DFT results

| formula | space group | method | ΔH_f [eV atom⁻¹] |
|---|---|---|---|
| NaCu2PSeS3 | Cm | HSE06 hybrid DFT | -0.57 |